Calculated properties

- amorphous In-Zn oxide (In:Zn = 1:5), O atom (bonded to 1 In and 3 Zn; 3.26 Å from the defect) at an O vacancy holding two H (charge +2; as one H on metal and a hydroxyl; the missing O was bonded to 4 Zn; nearest metals Zn at 1.9 Å, Zn at 2.0 Å, Zn at 2.2 Å, Zn at 2.4 Å and Zn at 2.7 Å): HSE06 on r2SCAN geometries (remark: such values missed their lab check; a learned potential made the glass) ¹⁷O quadrupolar coupling constant C_Q 2.36 MHz
- a-InGaO (In:Ga = 2:1), O atom (bonded to 3 In and 1 Ga; 2.59 Å from the defect) (the higher in coupling of 2 such) at an O vacancy holding two H (charge 0; as two H on metals; the missing O was bonded to 1 In and 2 Ga; nearest metals Ga at 1.9 Å, Ga at 2.0 Å, In at 2.5 Å, In at 3.1 Å and In at 3.3 Å): DFT (r2SCAN) (remark: such values missed their lab check; a learned potential made the glass) ¹⁷O quadrupolar coupling constant C_Q 1.46 MHz, electric-field-gradient (EFG) asymmetry η 0.46
- a-GaZnO (Ga:Zn = 1:2), O atom (bonded to 1 Ga and 2 Zn; 2.72 Å from the defect) at an O vacancy (charge 0; the missing O was bonded to 3 Ga and 1 Zn; nearest metals Ga at 1.6 Å, Ga at 1.7 Å, Ga at 2.1 Å, Zn at 2.4 Å and Ga at 3.1 Å): HSE06 on r2SCAN geometries (remark: such values missed their lab check; a learned potential made the glass) ¹⁷O quadrupolar coupling constant C_Q 4.27 MHz
- amorphous In-Ga oxide (In:Ga = 1:1), O atom (bonded to 2 In and 1 Ga at 1.83 to 2.17 Å), defect-free, quenched sample 7: r2SCAN with semicore states (remark: such values missed their lab check; a learned potential made the glass; the sign means little, as η is near 1) ¹⁷O quadrupolar coupling constant C_Q 4.43 MHz
- amorphous In-Ga-Zn oxide (In:Ga:Zn = 3:2:1), O atom (bonded to 2 In and 1 Ga at 1.85 to 2.23 Å), defect-free, quenched sample 3: LAK on r2SCAN geometries (remark: such values missed their lab check; a learned potential made the glass) ¹⁷O quadrupolar coupling constant C_Q 4.49 MHz
- a-InGaO (In:Ga = 1:2), O atom (bonded to 3 In; 3.99 Å from the defect) at interstitial H (charge +1; as a hydroxyl; nearest metals Ga at 2.4 Å, In at 2.8 Å, Ga at 2.8 Å, In at 3.0 Å and Ga at 3.1 Å): DFT (r2SCAN) (remark: such values missed their lab check; a learned potential made the glass) ¹⁷O quadrupolar coupling constant C_Q 5.50 MHz, electric-field-gradient (EFG) asymmetry η 0.62
- In2O3 in the amorphous phase, O atom (bonded to 4 In at 2.18 to 2.20 Å), defect-free, melt-quenched sample 6: LAK on r2SCAN geometries (remark: such values missed their lab check; a learned potential made the glass) ¹⁷O quadrupolar coupling constant C_Q 3.18 MHz
- a-GaZnO (Ga:Zn = 1:1), O atom (bonded to 2 Ga and 1 Zn; 3.10 Å from the defect) at an O vacancy (charge 0; the missing O was bonded to 2 Ga and 1 Zn; nearest metals Ga at 1.7 Å, Zn at 1.9 Å, Ga at 2.9 Å, Ga at 3.0 Å and Ga at 3.6 Å): DFT (r2SCAN) (remark: such values missed their lab check; a learned potential made the glass; includes a lasting rearrangement of the glass) ¹⁷O quadrupolar coupling constant C_Q 5.61 MHz, electric-field-gradient (EFG) asymmetry η 0.31
- InGaZnO4 in the amorphous phase, O atom (bonded to 3 In and 1 Ga; to 2 In and 1 Ga without the defect; 3.87 Å from the defect) at an O vacancy holding one H (charge -1; as H on metal; the missing O was bonded to 1 In, 1 Ga and 1 Zn; nearest metals Zn at 1.7 Å, In at 1.9 Å, Ga at 2.3 Å, Ga at 2.6 Å and Ga at 3.1 Å): HSE06 on r2SCAN geometries (remark: such values missed their lab check; a learned potential made the glass; it may ionize in a larger cell; metals trap two of the electrons, and in HSE06 such forms are almost never as stable as charge +1) ¹⁷O quadrupolar coupling constant C_Q 2.27 MHz
- a-InZnO (In:Zn = 1:3), O atom (bonded to 3 In and 1 Zn at 2.10 to 2.20 Å), defect-free, melt-quenched sample 6: LAK on r2SCAN geometries (remark: such values missed their lab check; a learned potential made the glass) ¹⁷O quadrupolar coupling constant C_Q 2.29 MHz
- a-In–Ga–Zn–O with cation ratio In:Ga:Zn = 3:1:1, O atom (bonded to 2 In and 1 Zn; to 3 In and 1 Zn without the defect; 2.23 Å from the defect) at an O vacancy (charge +2; the missing O was bonded to 3 In; nearest metals In at 2.4 Å, In at 2.5 Å, In at 3.0 Å, Zn at 3.1 Å and In at 3.2 Å): DFT (r2SCAN) (remark: such values missed their lab check; a learned potential made the glass) ¹⁷O quadrupolar coupling constant C_Q 3.07 MHz, electric-field-gradient (EFG) asymmetry η 0.89
- a-In–Ga–Zn–O with cation ratio In:Ga:Zn = 1:3:2, O atom (bonded to 1 In, 1 Ga and 2 Zn at 1.90 to 2.33 Å), defect-free, melt-quenched sample 6: r2SCAN with semicore states (remark: such values missed their lab check; a learned potential made the glass) ¹⁷O quadrupolar coupling constant C_Q 4.57 MHz
- amorphous In-Ga oxide (In:Ga = 3:1), O atom (bonded to 2 In and 1 Ga; 2.84 Å from the defect) at an O vacancy holding one H (charge +1; as H on metal; the missing O was bonded to 2 In and 2 Ga; nearest metals Ga at 1.9 Å, In at 2.3 Å, Ga at 2.4 Å, In at 2.5 Å and Ga at 3.4 Å): DFT (r2SCAN) (remark: such values missed their lab check; a learned potential made the glass; the structure isn't a minimum in HSE06; includes a lasting rearrangement of the glass) ¹⁷O quadrupolar coupling constant C_Q 5.28 MHz, electric-field-gradient (EFG) asymmetry η 0.14
- a-InZnO (In:Zn = 2:1), O atom (bonded to 3 In; 3.38 Å from the defect) at an O vacancy (charge +2; the missing O was bonded to 3 In; nearest metals In at 2.0 Å, In at 2.5 Å, In at 3.4 Å, In at 3.5 Å and In at 3.7 Å): DFT (r2SCAN) (remark: such values missed their lab check; a learned potential made the glass) ¹⁷O quadrupolar coupling constant C_Q 4.27 MHz, electric-field-gradient (EFG) asymmetry η 0.71
- amorphous In-Ga-Zn oxide (In:Ga:Zn = 5:1:6), O atom (neighbours Ga at 1.92 Å (which has 5 O), Zn at 2.02 Å (4 O), In at 2.20 Å (4 O), In at 2.21 Å (6 O); 3.21 Å from the defect) at an O vacancy holding one H (charge -1; as H on metal; the missing O was bonded to 2 In and 2 Zn; nearest metals Zn at 1.8 Å, In at 1.9 Å, In at 1.9 Å, Zn at 2.5 Å and Zn at 3.1 Å): HSE06 on r2SCAN geometries (remark: such values missed their lab check; a learned potential made the glass; the structure isn't a minimum in HSE06; metals trap two of the electrons, and in HSE06 such forms are almost never as stable as charge +1) ¹⁷O quadrupolar coupling constant C_Q -1.73 MHz, electric-field-gradient (EFG) asymmetry η 0.13
- a-GaZnO (Ga:Zn = 5:1), O atom (bonded to 2 Ga and 1 Zn at 1.83 to 1.92 Å), defect-free, melt-quenched sample 7: r2SCAN with semicore states (remark: such values missed their lab check; a learned potential made the glass) ¹⁷O quadrupolar coupling constant C_Q 6.66 MHz
- a-In–Ga–Zn–O with cation ratio In:Ga:Zn = 2:1:3, O atom (bonded to 4 Zn; 3.68 Å from the defect) at an O vacancy holding two H (charge +2; as one H on metal and a hydroxyl; the missing O was bonded to 4 In; nearest metals In at 2.2 Å, In at 2.2 Å, In at 2.5 Å, Zn at 3.0 Å and In at 3.1 Å): HSE06 on r2SCAN geometries (remark: such values missed their lab check; a learned potential made the glass; includes a lasting rearrangement of the glass) ¹⁷O quadrupolar coupling constant C_Q 2.90 MHz
- a-In–Ga–Zn–O with cation ratio In:Ga:Zn = 1:1:4, O atom (bonded to 1 In, 1 Ga and 1 Zn; 3.12 Å from the defect) at interstitial H (charge -1; as H on metal; nearest metals Zn at 1.6 Å, Zn at 1.7 Å, Ga at 3.0 Å, Ga at 3.1 Å and Zn at 3.6 Å): LAK on r2SCAN geometries (remark: such values missed their lab check; a learned potential made the glass; usually not the lowest form at this charge) ¹⁷O quadrupolar coupling constant C_Q 4.76 MHz
- amorphous In-Ga-Zn oxide (In:Ga:Zn = 4:1:1), O atom (bonded to 4 In at 2.12 to 2.40 Å), defect-free, quenched sample 5: LAK on r2SCAN geometries (remark: such values missed their lab check; a learned potential made the glass) ¹⁷O quadrupolar coupling constant C_Q -3.10 MHz
- a-InZnO (In:Zn = 1:1), O atom (bonded to 2 In and 2 Zn; 3.17 Å from the defect) at interstitial H (charge +1; as a hydroxyl; nearest metals In at 2.6 Å, In at 2.6 Å, In at 2.8 Å, Zn at 2.9 Å and Zn at 3.1 Å): HSE06 on r2SCAN geometries (remark: such values missed their lab check; a learned potential made the glass) ¹⁷O quadrupolar coupling constant C_Q -2.94 MHz
- a-GaZnO (Ga:Zn = 2:1), O atom (bonded to 2 Ga and 1 Zn; 3.68 Å from the defect) at interstitial H (charge -1; as a hydroxyl; nearest metals Ga at 2.5 Å, Zn at 2.6 Å, Ga at 2.7 Å, Zn at 2.7 Å and Zn at 2.9 Å): DFT (r2SCAN) (remark: such values missed their lab check; a learned potential made the glass; metals trap two of the electrons; includes a lasting rearrangement of the glass; the sign means little, as η is near 1) ¹⁷O quadrupolar coupling constant C_Q 3.46 MHz, electric-field-gradient (EFG) asymmetry η 0.95
- a-In–Ga–Zn–O with cation ratio In:Ga:Zn = 2:3:1, O atom (bonded to 1 In and 2 Ga; 3.22 Å from the defect) at an O vacancy (charge +2; the missing O was bonded to 2 In and 2 Zn; nearest metals In at 1.8 Å, Zn at 2.0 Å, Zn at 2.3 Å, In at 3.0 Å and Ga at 3.3 Å): DFT (r2SCAN) (remark: such values missed their lab check; a learned potential made the glass) ¹⁷O quadrupolar coupling constant C_Q 5.42 MHz, electric-field-gradient (EFG) asymmetry η 0.24
- a-In–Ga–Zn–O with cation ratio In:Ga:Zn = 1:2:1, O atom (bonded to 1 In, 1 Ga and 1 Zn; 3.93 Å from the defect) at an O vacancy holding two H (charge +2; as one H on metal and a hydroxyl; the missing O was bonded to 2 In, 1 Ga and 1 Zn; nearest metals Zn at 2.0 Å, In at 2.2 Å, In at 2.3 Å, Ga at 2.5 Å and In at 3.4 Å): HSE06 on r2SCAN geometries (remark: such values missed their lab check; a learned potential made the glass) ¹⁷O quadrupolar coupling constant C_Q 5.45 MHz
- a-InZnO (In:Zn = 1:2), O atom (bonded to 1 In and 3 Zn at 1.96 to 2.18 Å), defect-free, melt-quenched sample 5: LAK on r2SCAN geometries (remark: such values missed their lab check; a learned potential made the glass) ¹⁷O quadrupolar coupling constant C_Q 3.06 MHz